Simulation summary

| crystal | system | functional | remark | Cu 2p3/2 BE (vs. EF, one-point calibration to experiment) [eV] | Cu 2p3/2 relative binding energy (substrate line set to zero) [eV] |
|---|---|---|---|---|---|
| clean Cu(111) | surface Cu atom (bonded to 9 Cu, and to Si of the adsorbate; 0.1 Å below the adsorbate-free surface's top heavy atom; one of 2 alike) beside the adsorbed product of the step SiH2* → SiH* + H* (earlier: SiH4 dissociates at its bond to H, then the fragment gives H to the face), coverage = 1.14/nm2 | PBEsol ΔSCF on r2SCAN+rVV10 geometries | its lab check passed, but had no case like this; the product may have lower forms | 933.11 | 0.30 |